Calculated properties

| Compound | System | Functional | Remark | Result |
|---|---|---|---|---|
| reaction Ru(EtCp)2* → Ru(cyclo[C(CHCH3)CHCHCHCH])(EtCp)* + H* on Ru(0001) precovered with 7.5 O per nm² | 1.59 nm² cell | RPBE//rev-vdW-DF2 | the barrier may be too high, as the path starts above the reactants' lowest state; the reactant is unbound in this method, so this means little | activation barrier from the adsorbed reactant 1.00 eV |
| reaction cyclo[C(CF3)CHC(CF3)OSiO]* → SiOC(CF3)(CHC(CF3)(O))* on Rh(211) | - | optB88-vdW//rev-vdW-DF2 | the same calculation in rev-vdW-DF2 missed its lab check | activation barrier from the adsorbed reactant 0.54 eV |
| the reaction NH2N* → NHN* + H* on N/Ti-terminated TiN(100) | - | optB88-vdW//rev-vdW-DF2 | the same calculation in rev-vdW-DF2 missed its lab check | activation barrier from the adsorbed reactant 1.04 eV |
| the reaction SiH3OC(CH3)(CHC(CH3)(O))* → acac* + SiH3* on Mo(111) | acac: acetylacetonate | RPBE//rev-vdW-DF2 | a lower, chelated state may have been missed; it probably has a faster way to split; only an estimate, as no saddle converged; the top lies below the separated reactants or products | activation barrier from the adsorbed reactant -0.03 eV |
| the reaction BH2* → BH* + H* on Ir(111) | - | optB88-vdW//rev-vdW-DF2 | the same calculation in rev-vdW-DF2 missed its lab check | activation barrier from the adsorbed reactant 0.00 eV |
| dissociation of adsorbed SiH2F2 into SiHF2* and H* on Si-terminated C54 TiSi2(111) | - | r²SCAN+rVV10//rev-vdW-DF2 | the same calculation in rev-vdW-DF2 missed its lab check; the path may rise further; only an estimate, as no saddle converged | activation barrier from the adsorbed reactant 0.04 eV; energy of the transition state relative to the gas-phase reactant -0.41 eV |
| loss of one H atom from adsorbed CH3CHCHN(CH2)CH2 to the surface, forming CH2CHCHN(CH2)CH2* and H*, on Si-terminated NiSi2(111) | - | RPBE//rev-vdW-DF2 | - | activation barrier from the adsorbed reactant 1.16 eV |
| CH3C(CH3)NH(ads) → CH3C(CH3)N(ads) + H(ads) on ε-TaN(10-11) (N termination) | - | RPBE//rev-vdW-DF2 | - | activation barrier from the adsorbed reactant 1.16 eV; energy of the transition state relative to the gas-phase reactant -0.40 eV |
| loss of one H atom from adsorbed TiHI3 to the surface, forming TiI3* and H*, on Al-terminated Al3Ti(110) | - | r²SCAN+rVV10//rev-vdW-DF2 | the same calculation in rev-vdW-DF2 missed its lab check; the saddle has no imaginary mode on a rigid slab | activation barrier from the adsorbed reactant 0.46 eV |
| the reaction AlH(acac)* → Al(acac)* + H* on Al/Rh-terminated RhAl(110) | acac: acetylacetonate | optB88-vdW//rev-vdW-DF2 | the same calculation in rev-vdW-DF2 missed its lab check; an earlier saddle may be higher | activation barrier from the adsorbed reactant 0.05 eV |
| CH3CCH* dissociation to CH3CC* + H* over the hexagonal MoSi2(10-11) surface with Si termination | - | rev-vdW-DF2 | this method missed its lab check; a much lower path may exist | activation barrier from the adsorbed reactant 1.49 eV; energy of the transition state relative to the gas-phase reactant -1.14 eV |
| bond scission of adsorbed WOCl that gives WO* and Cl* on tungsten (110) | - | optB88-vdW//rev-vdW-DF2 | the same calculation in rev-vdW-DF2 missed its lab check | activation barrier from the adsorbed reactant 0.74 eV |
| CHCHCHC(C)CH* → CHCHCH* + CHCC* on Ni-terminated δ-Ni2Si(100) (b < a < c) | - | rev-vdW-DF2 | this method missed its lab check | activation barrier from the adsorbed reactant 1.52 eV |
| H abstraction from adsorbed cyclo[C(CH2CH3)(SiH3)CHCHCHCH] giving adsorbed cyclo[C(CH2CH3)(SiH2)CHCHCHCH] and adsorbed H on Ru/Si-terminated CsCl-type RuSi(110) | - | RPBE//rev-vdW-DF2 | it probably has a faster way to split | activation barrier from the adsorbed reactant 0.30 eV; energy of the transition state relative to the gas-phase reactant -0.30 eV |
| elementary reaction Al(C2H5)3* → Al(C2H5)2* + C2H5* on the Al-terminated (001) surface of θ-phase CuAl2 with chlorine preadsorbed at 8.2 atoms/nm² | 1.46 nm² cell | r²SCAN+rVV10//rev-vdW-DF2 | the same calculation in rev-vdW-DF2 missed its lab check on clean surfaces' barriers; the surface itself rearranges | activation barrier from the adsorbed reactant 0.71 eV |
| the reaction COOH* → COH* + O* on Ni(111) | - | rev-vdW-DF2 | this method missed its lab check | activation barrier from the adsorbed reactant 1.13 eV |